Calculated properties

crystal  system  functional  remark  result
ScCl adsorbed on Al/Sc-terminated Al3Sc(111) precovered with 12.1 N per nm²  1.16 nm² cell  rev-vdW-DF2  the surface itself rearranges; the layer has a lower arrangement that the search missed; may include a further rebuilding of the surface  ΔΦ$_{ads}$ -0.29 eV; ω$_{max}$ of the adsorbate (harmonic) 374 cm^-1
polar orthorhombic (Pca21) HfO2 with Y on 12.5% of the cation sites and Ta on 12.5% of the cation sites  stress-free, one quasi-random Hf24Y4Ta4O64 cell  r²SCAN+rVV10  not checked against measurements  orientationally averaged ε$_∞$ 4.78
zinc blende GaN with Y on 25% of the cation sites  stress-free, one quasi-random Ga36Y12N48 cell  r²SCAN  not checked against measurements  lattice constant a 4.686 angstrom
bare Ru(0001) surface  MoCl5 adsorbed on a full inhibitor layer of butanethiol (bound by BuSH → C4H9S* + ½ H2; 5.7 per nm²), 1.57 nm² of surface per supercell  r²SCAN+rVV10  not checked against measurements; the adsorbed precursor is ionized, so this holds only at about one per cell  adsorption energy for molecular (undissociated) adsorption, negative if favourable -1.62 eV
ionizing collision of an electron with a free SeI$_3$ molecule producing SeI$_2$ + I⁺ + 2e  -  r²SCAN-D4//ωB97X-D3(BJ)  not checked against measurements  0 K thermochemical threshold energy 11.09 eV
the gas-phase ion-pair formation e⁻ + OsO2F2 → OsOF2⁺ + O⁻ + e⁻  -  r²SCAN-D4//ωB97X-D3(BJ)  not checked against measurements  0 K thermochemical threshold energy 13.23 eV
the reaction SiHCl3* → SiCl3* + H* on Si-terminated tetragonal MoSi2(112)  -  RPBE//rev-vdW-DF2  -  saddle-point energy with respect to the gaseous reactant 0.90 eV
diamond-cubic Ge (Fd-3m) with 3.12% of its atoms replaced by Tl (1.4×10²¹ cm⁻³)  periodically repeated neutral dopants, lattice constants fixed at the undoped r2SCAN values, no SOC, L-point conduction band edge  TASK on r²SCAN geometries  not checked against measurements  doping-induced valence band edge shift (aligned at the host cores) 0.295 eV; fraction of spectral weight preserved at the valence band edge 88 %; projection of the VBM state onto Tl 6.7 %; CBM energy of the doped crystal relative to the pristine CBM, after alignment at the host cores 0.104 eV; conduction-band-edge spectral weight after doping 92 %; proportion of the CBM wavefunction residing on Tl 2.1 %
step in which adsorbed CH$_3$C(CH)CH$_2$ and adsorbed O react to give adsorbed CH$_3$C(CH)CH and adsorbed OH on W(110)  -  r²SCAN+rVV10//rev-vdW-DF2  the same calculation in rev-vdW-DF2 missed its lab check  reaction barrier referenced to the separately adsorbed reactants 1.38 eV
wurtzite GaN with 25% Sc on the cation sublattice  (0001) epitaxial film, biaxial strain of +3%, alloy modelled by one Ga$_{36}$Sc$_{12}$N$_{48}$ SQS, spatially uniform P reversal passing through hexagonal BN-like layers  PBEsol  the same calculation in r2SCAN+rVV10 missed its lab check; real films switch at far lower fields  homogeneous-switching coercive field from the path's steepest slope, forward 19.2 MV/cm; backward-switching intrinsic E$_c$, from the steepest gradient of the energy–polarization path 19.0 MV/cm
interstitial H at a Σ5 (210)[001] symmetric tilt grain boundary in C1-structured NiSi$_2$  solute concentration at the boundary of 1 atom/1.30 nm²  RPBE  not checked against measurements; the cut leaves faces that lie above the crystal's plain ones  Rice-Wang strengthening energy per solute atom (positive = strengthening, negative = embrittling), solute in its most stable site on either fracture surface -0.86 eV
SiCl2CH3 adsorbed on Ru/Si-terminated CsCl-type RuSi(110)  -  optB88-vdW//rev-vdW-DF2  the same calculation in rev-vdW-DF2 missed its lab check  formation energy relative to CH$_4$(g), SiH$_4$(g), HCl(g) and H$_2$(g) -2.96 eV
amorphous InGaZnO$_4$ with a low mass density of 5.53 g cm⁻³  O atom (of a hydroxyl; neighbours Ga at 1.95 Å (which has 4 O), Ga at 2.17 Å (5 O), Zn at 2.20 Å (5 O); H at 0.976 Å; 0.98 Å from the defect) at interstitial H (charge +1; as a hydroxyl; nearest metals Ga at 2.4 Å, Ga at 2.6 Å, Zn at 2.6 Å, Zn at 2.9 Å and Ga at 3.0 Å)  HSE06 ΔSCF on r²SCAN geometries  a learned potential made the glass; without the cell's charged background, about 0.2 eV higher per unit of positive charge  O 1s binding energy relative to the average for oxygen in the defect-free film 2.14 eV
fluorinated ($\bar{1}$11) surface of monoclinic ZrO$_2$ with 18.0 F atoms per nm²  reaction Zr(acac)* + F* + Sn(acac)2(g) → Zr(acac)2* + SnF(acac)(g) at a top Zr atom (originally bonded to already come out onto the surface, 6.4 Å from its site, and has 6 F), rebuilt surface geometry, in-plane cell area 1.33 nm²  ωB97M-V//r²SCAN+rVV10  not checked against measurements; crowded by its periodic images; includes a rearrangement of the surface; the surface has many rebuilt forms, and lower ones may exist; the surface is metastable, as it has a lower form  ΔE$_{rxn}$ for the ligand-uptake step -0.98 eV
gas-phase ion-pair formation e⁻ + CoCp(CO)(NH3) → CoCp(CO)⁻ + NH3⁺ + e⁻  -  ωB97M-V//ωB97X-D3(BJ)  not checked against measurements; a ground state's spin is unsure; spin-contaminated  0 K thermochemical threshold energy 9.83 eV
methylated amorphous SiO2 (a model of SiOCH), with 2.8 Si-CH3 and 1.4 OH per nm²  inhibitor layer of phenylphosphonic acid (bound by PhPO3H2 + OH* → PC6H6O3* + H2O), 1.45 nm² cell  rev-vdW-DF2//r²SCAN+rVV10  r2SCAN+rVV10 missed its lab check on layers' densities and losses; another form might fill its gaps; one patch of a glass that a learned potential made; the slab may have a lower form; this layer may not form  ΔE$_{rxn}$ per added molecule, 0 → 0.7 nm⁻² -0.53 eV; ΔE$_{rxn}$ per added molecule, 0.7 → 1.4 nm⁻² 0.45 eV